SrScO(BO3) (space group Pnma) by r²SCAN → G-modulus 46 GPa, Young's modulus (Y) 123 GPa
In2AlAs3 (space group I-4m2) by r²SCAN → G-modulus 33 GPa, Young's modulus (Y) 85 GPa